Computed values

At the r2SCAN+rVV10 level, the ligand transfer F* + Hhfac → hfac* + HF, which hands hfac to a top Sn atom (originally bonded to 5 O and 1 F) on fluorine-terminated rutile SnO2(110) at 9.3 F nm⁻² (lateral cell area of 1.29 nm²) (remark: sensitive to the slab's thickness) shows a net Bader charge on the reacting Sn atom at the saddle point of 2.64 e, a net Bader charge on the reacting F atom at the saddle point of -0.77 e and a net Bader charge on the reacting H atom at the saddle point of 0.71 e.